## 4H-SiC (space group P63mc), Al on Si's site next to Al on Si's site, 4H polytype, charge -1, spin 1/2, on the hexagonal site of Si and the hexagonal site of Si, about Cs symmetry, nucleus: Si with 4 C at 1.85 to 1.90 Å, 3.57 Å from the atom with the most spin, mean of 4 alike
DD-PBE0 on HSE06 geometries results
remark: the isotropic part lacks core polarization
isotropic ²⁹Si hyperfine coupling a: 8.57 MHz
axial ²⁹Si hyperfine coupling b (A∥ = a + 2b): 0.13 MHz